| Crystal | Case | Theory | Remark | Theoretical mean energy of the second-lowest majority-spin impurity band in the gap above the valence band edge [eV] | Theoretical E_min − E_VBM of the second-lowest majority-spin impurity band in the gap [eV] | Theoretical upper edge of the second-lowest majority-spin in-gap impurity band relative to the VBM [eV] | Filling of the second-lowest spin-majority impurity band within the gap [%] | Sn character of the second-lowest majority-spin impurity band in the band gap [%] | Projected weight on the tin dopant's neighbours of the second-lowest majority-spin impurity band in the band gap [%] |
|---|---|---|---|---|---|---|---|---|---|
| GaN:Sn (P63mc, [Sn] = 2.7×10²¹ cm⁻³, 6.25% of N sites) | periodic charge-neutral doping, pristine r2SCAN lattice constants, SOC not included | TASK on r2SCAN geometries | not checked against measurements | 1.74 | 1.45 | 3.07 | 97 | 35 | 24 |